## Rb₂RuO₄ (rubidium ruthenate) (Pnma)
r2SCAN results
distance to the convex hull: 0.0 meV atom⁻¹
atomization energy per atom: 4.21 eV atom⁻¹
mass density: 4.01 g/cm^3

## CaCu (P63/mmc)
r2SCAN+rVV10 results
width of the hyperbolic region: 0.00 eV
avg. Im ε_inter for λ from 800 to 2500 nm: 24

## InGaVF₆ (indium gallium vanadium fluoride) (P312)
r2SCAN+U results
Curie–Weiss θ: -2.0 K

## intermetallic Mg₁₇CuAl₁₁ (Cm)
r2SCAN results
n(Cu 3d) per atom summed over filled states: 9.8
Cu 3d-band center vs. EF (occupied states): -3.45 eV
n(Al 3p) per atom summed over filled states: 3.1
Al 3p-band center vs. EF (occupied states): -3.19 eV

## WF₅ (tungsten pentafluoride) (C2/c)
r2SCAN+U+rVV10 results
stiffness matrix element C11: 46.7 GPa
stiffness matrix element C12: 10.3 GPa
stiffness matrix element C13: 20.7 GPa
stiffness matrix element C22: 35.7 GPa
stiffness matrix element C23: 9.1 GPa
stiffness matrix element C33: 99.8 GPa

## intermetallic PrAgAl₂ (R3̄m)
r2SCAN results
Pr-5d N(EF) per eV per Pr atom: 1.11
Ag-4d N(EF) per eV per Ag atom: 0.071
Al-3p N(EF) per eV per Al atom: 0.37

## HoIrSi₃ (holmium iridium silicide) (I4mm)
r2SCAN results
400–700 nm absorption cross section per volume of a sphere in water in the small-particle limit: 11 μm²/μm³
700–1350 nm absorption cross section per volume of a sphere in water in the small-particle limit: 4.7 μm²/μm³

## K₂NiVS₄ (potassium nickel vanadium sulfide) (Fddd)
r2SCAN+rVV10 results
magnitude of CQ(Ni): 51.9 MHz
max. NQR freq. (Ni): 26.2 MHz
vanadium electric field gradient (Vzz): -3.46 ×10²¹ V/m²
quadrupole asymmetry parameter for vanadium: 0.51
magnitude of CQ(V): 4.35 MHz
max. NQR freq. (V): 0.907 MHz

## NaPaN₂ (sodium protactinium nitride) (R3̄m)
r2SCAN results
electron effective mass: 3.70 m_e

## Cs2AgBi (Cmcm)
r2SCAN shifted to the HSE06 gap with spin–orbit coupling results
refractive index at 589 nm for light polarized along a: 2.90
RI at 589 nm (along b): 4.32
refractive index at 589 nm for light polarized along c: 3.83

## Co₃Mn₃Sn₂O₁₆ (cobalt manganese tin oxide) (Cm)
r2SCAN+U results
magnitude of the Co spin magnetic moment with spin-orbit coupling: 0.94 μ_B
magnitude of the Mn spin magnetic moment with spin-orbit coupling: 2.62 μ_B

## Nb₂Ru₃Si₂ (niobium ruthenium silicide) (R3m)
r2SCAN results
ΔHf: -0.60 eV atom⁻¹

## SrYPuO₆ (strontium yttrium plutonium oxide) (P3̄1c)
r2SCAN+U results
Bader volume averaged over Sr sites: 18.1 Å3
Bader volume averaged over Y sites: 13.1 Å3
Bader volume averaged over Pu sites: 13.1 Å3
Bader volume averaged over O sites: 16.7 Å3

## Zr2VNi9 (P4/mmm)
r2SCAN results
V magnetic moment: 1.14 μ_B

## WCrB₂ (tungsten chromium boride) (Amm2)
r2SCAN results
400–700 nm absorption cross section per volume of a sphere in water in the small-particle limit: 14 μm²/μm³
700–1350 nm absorption cross section per volume of a sphere in water in the small-particle limit: 4.9 μm²/μm³

## Cs2Rb2CdSb2 (R-3m)
r2SCAN+rVV10 results
mean Bader charge on cesium atoms: 0.69 e
mean Bader charge on rubidium atoms: 0.74 e
mean Bader charge on cadmium atoms: -0.19 e
mean Bader charge on antimony atoms: -1.34 e